Task: estimate the r²SCAN with semicore states result for an O atom (bonded to 1 In and 2 Zn at 1.85 to 2.12 Å) in reduced-density amorphous InGaZnO4 (ρ = 5.24 g cm⁻³) (defect-free, quenched sample 1) (remark: such values missed their lab check; a learned potential made the glass).
Answer: nuclear quadrupole coupling constant C_Q of ¹⁷O 4.55 MHz